DFT results

compound, system, method, remark, result
"bare Si(100), with buckled dimers (p(2×2))", "Si atom (in C3H9Si; bonded to 3 C, and to Si of the surface) of the adsorbed product of the step SiMe3(NMe2) → SiMe3* + NMe2*, coverage 0.85 per nm²", HSE06 ΔSCF on r²SCAN+rVV10 geometries, "its lab check passed, but had no case like this; the product may have lower forms", "core-level Si 2p3/2 binding energy (from the vacuum level of the adsorbate-free surface, calibrated to one measured line) 104.94 eV; core-level Si 2p3/2 binding-energy shift (relative to the substrate's own line) 0.65 eV"
silanol-terminated α-quartz SiO2(0001) slab (geminal SiOH: 9.7 nm⁻²), surface Si atom (bonded to 4 O; 1.0 Å below the surface's top heavy atom; one of 7 alike), PBEsol ΔSCF on r²SCAN+rVV10 geometries, "its lab check passed, but had no case like this", "core-level Si 2p3/2 binding energy (from the vacuum level, calibrated to one measured line) 108.46 eV; core-level Si 2p3/2 binding-energy shift (relative to the substrate's own line) 0.03 eV"
clean (0001) surface of β-Si3N4, "Si atom (bonded to 4 Cl, and to N of the surface) of intact adsorbed SiCl4, coverage 0.67 per nm²", HSE06 ΔSCF on r²SCAN+rVV10 geometries, "its lab check passed, but had no case like this; the surface is metastable, as it has a lower form; at best metastable, as a reacted form is lower; less sure, as electrons probably drifted into a level that the hole pulls down", "core-level Si 2p3/2 binding energy (from the vacuum level of the adsorbate-free surface, calibrated to one measured line) 110.15 eV; core-level Si 2p3/2 binding-energy shift (relative to the substrate's own line) 3.34 eV"
"bare, unpassivated NiSi(010) (space group No. 62, Pnma setting, b shortest)", "Si atom (bonded to 3 C and N) of intact adsorbed SiMe3(NMe2), coverage 0.89 per nm²", r²SCAN ΔSCF on r²SCAN+rVV10 geometries, "its lab check passed, but had no case like this; the thin slab distorts; the surface is metastable, as it has a lower form; the hole is probably overscreened in this small cell", "core-level Si 2p3/2 binding energy (from the Fermi level, calibrated to one measured line) 101.76 eV; core-level Si 2p3/2 binding-energy shift (relative to the substrate's own line) 2.20 eV; final-state (screening) part of the Si 2p3/2 shift (relative to the substrate's own line) 1.76 eV"
clean CoSi2(111) with the surface stacking sequence Si/Co/Si, "Si atom (in C3H9Si; bonded to 3 C, and to Co of the surface) of reacted SiHMe3 (split into C3H9Si (on Co) and H (on Co and Si)), coverage 0.91 per nm²", r²SCAN ΔSCF on r²SCAN+rVV10 geometries, "its lab check passed, but had no case like this; other products may be lower", "core-level Si 2p3/2 binding energy (from the Fermi level, calibrated to one measured line) 99.18 eV; core-level Si 2p3/2 binding-energy shift (relative to the substrate's own line) -0.21 eV; initial-state part of the Si 2p3/2 shift (relative to the substrate's own line) -0.99 eV; final-state (screening) part of the Si 2p3/2 shift (relative to the substrate's own line) 0.78 eV"